Simulation summary

At the optB88-vdW//rev-vdW-DF2 level, CH$_2$(ads) on Ru(10$\bar{1}$5) (remark: the same calculation in rev-vdW-DF2 missed its lab check) shows a formation energy (against CH4(g) and H2(g)) of 0.47 eV. According to r²SCAN+rVV10//rev-vdW-DF2, Rh(CH3C(O)CHC(CH2)O)(C2H4)2 adsorbed on Rh(111) precovered with 23.5 B per nm² (slab area 1.57 × 10⁻¹⁴ cm² per cell) (remark: the same calculation in rev-vdW-DF2 missed its lab check on clean surfaces; the surface itself rearranges; the layer rearranges into a lower form than its reference; the search may have missed a lower arrangement of the layer; the slab's lower magnetic state isn't used) has a formation energy (against Rh(s), CH4(g), H2O(g) and H2(g)) of 7.42 eV. At the RPBE//rev-vdW-DF2 level, SiH$_2$F(ads) on Mo(110) (remark: the same calculation in rev-vdW-DF2 missed its lab check) shows a formation energy (against HF(g), SiH4(g) and H2(g)) of -2.62 eV. According to HISS, amorphous InGaZnO$_4$ containing an O_i defect (at a site where it rests at charge 0 as a peroxide ion, with O bonded to Ga at 2.04 Å, Zn at 2.16 Å, In at 2.27 Å, and O bonded to Ga at 2.06 Å, Ga at 2.15 Å, In at 2.42 Å, Fermi level at the conduction band minimum, against ½O2) (remark: a learned potential made the glass; not checked against measurements, and a related check on crystals missed; one site in one model) has a formation energy (charge 0) of 0.84 eV and a formation energy (charge -2) of -1.78 eV.